Calculated properties

* Zr<sub>5</sub>S<sub>8</sub> (No. 166), Te<sub>S</sub> defect (4-fold site), 1 out of 32: SevenNet-0 (machine-learned potential) substitutional energy 1.28 eV
* PdGeS3 (C2/m), Si substituting for Ge, 1 in 6: r²SCAN (remark: doubtful: it includes the strain energy of another functional's geometry) substitutional energy -0.99 eV
* kesterite CZGeS, W_Zn center, 1 in 4: r²SCAN substitutional energy 3.30 eV
* SiC (No. 156), Zn<sub>Si</sub> defect (site 4 of 5), 1 out of 20: PBEsol substitutional energy 4.31 eV
* B<sub>6</sub>P<sub>5</sub>Sb (No. 8), S<sub>P</sub> defect (site 4 of 5), 1 out of 10: r2SCAN+rVV10 substitutional energy 1.66 eV
* V<sub>3</sub>W<sub>5</sub> (No. 229), Mo<sub>W</sub> defect (next to 8 W), 1 out of 20: PBEsol substitutional energy -0.03 eV
* Y<sub>3</sub>In<sub>4</sub> (No. 148), Cd<sub>In</sub> defect (8-fold site), 1 out of 16: HSE06 substitutional energy 0.32 eV
* La<sub>5</sub>AgPb<sub>3</sub> (No. 193), Ca<sub>La</sub> defect (14-fold site), 1 out of 20: r2SCAN+SOC (remark: doubtful: it includes the strain energy of another functional's geometry) substitutional energy -0.03 eV